Simulation summary

Within optPBE-vdW, In2SeS (P2/m) (remark: doubtful: it includes the strain energy of another functional's geometry) is found to have a heat of formation of -0.53 eV atom⁻¹.
The (11-20) facet of hexagonal RbZnP (P-6m2) (12.2 Å thick film) was studied in r²SCAN, where its E_surf equals 0.46 J m-2.
Within LDA, a neutral missing Ti atom (v_Ti) (next to 8 Al and 4 Ti) in orthorhombic Ti5TaAl6 (Cmmm) (36-atom host supercell, chemical potentials taken from the elemental phases) (remark: doubtful: it includes the strain energy of another functional's geometry) is found to have a formation energy E_f of 2.19 eV.
Within HISS, the (101) facet of tetragonal Pt4AgCu5 (P4/mmm) (8.1 Å thick film) is found to have a calculated band gap Eg of 0.00 eV.